{"formula": "monoclinic Bi2Sb2As3Br3", "sg": "Cm", "case": "atomically thin sheet, 1-layer slab", "xc": "PBE+D3(BJ)", "average nearest-neighbor distance [Å]": 2.689, "thickness excluding van der Waals radii [Å]": 9.300, "cell length a [Å]": 4.006, "length of lattice vector b [Å]": 13.76}
{"formula": "Si7C3Ge4", "sg": "Imm2", "xc": "PET-OMAD-S (machine-learned potential)", "formation energy [eV atom⁻¹]": 0.23}
{"formula": "PdZnAl4", "sg": "R-3m", "case": "(11-20) surface, 6.2 Å film", "xc": "PBEsol", "mean density of states in a window of roughly ±0.2 eV centred on E_F [states/eV per atom]": 0.450}
{"formula": "rhombohedral Ru2BiTiO6", "sg": "R3", "xc": "revPBE", "remark": "doubtful: it includes the strain energy of another functional's geometry", "formation energy [eV atom⁻¹]": -1.20}
{"formula": "BiSb3Se3Te3", "sg": "Cm", "case": "sheet, 2 layers", "xc": "PBE+D3(BJ)", "remark": "doubtful", "VBM depth below vacuum [eV]": 5.27}
{"formula": "tetragonal NiPd2IrGe2(001) surface", "sg": "P-4m2", "case": "19.1 Å thick", "xc": "PBEsol", "mean density of states in a window of roughly ±0.2 eV centred on E_F [states/eV per atom]": 0.456}
{"formula": "cubic TaHgO3", "sg": "Pm-3m", "case": "V_O (q = 0) center, 40-atom supercell, referenced to the pure elements", "xc": "MACE-MPA-0 (machine-learned potential)", "defect formation enthalpy ΔH_f [eV]": 3.70}
{"formula": "monoclinic MgCaO4", "sg": "P2_1/c", "xc": "MACE-MPA-0 (machine-learned potential)", "mean atomic volume [Å3/atom]": 11.6}
{"formula": "GeTe", "sg": "P63/mmc", "case": "(10-10) surface, 14.7 Å film", "xc": "PBEsol", "average nearest-neighbor distance [Å]": 2.849, "extent of the slab's atomic coordinates along the surface normal [Å]": 12.92, "shortest interatomic distance d_min [Å]": 2.813}
{"formula": "trigonal InBPSb(11-20) surface", "sg": "P3m1", "case": "5.9 Å thick", "xc": "PBE", "average nearest-neighbor distance [Å]": 2.159, "extent of the slab's atomic coordinates along the surface normal [Å]": 4.338, "shortest interatomic distance d_min [Å]": 1.861}
{"formula": "monoclinic ordered Zr0.5Ti0.5Te2", "sg": "P2/m", "xc": "LDA", "remark": "doubtful: it includes the strain energy of another functional's geometry", "formation energy [eV atom⁻¹]": -0.80}
{"formula": "trigonal SnZnN2", "sg": "P3m1", "xc": "HSE06", "calculated energy gap [eV]": 0.00}
{"formula": "rock-salt TiC", "sg": "Fm-3m", "xc": "PBEsol", "mean density of states in a window of roughly ±0.2 eV centred on E_F [states/eV per atom]": 0.153, "average Fermi velocity [10⁵ m/s]": 5.592}
{"formula": "trigonal GaIn2AsSb2", "sg": "P3m1", "xc": "PET-MAD-S 1.6 (machine-learned potential)", "remark": "without LO-TO splitting", "highest Γ-point phonon frequency [1/cm]": 242}
{"formula": "orthorhombic Sn2Pb2SeS3", "sg": "Fmm2", "xc": "LDA", "calculated energy gap [eV]": 0.00}
{"formula": "CdCl2", "sg": "P-4m2", "case": "sheet, 2 layers", "xc": "PBE+D3(BJ)", "VBM depth below vacuum [eV]": 7.86}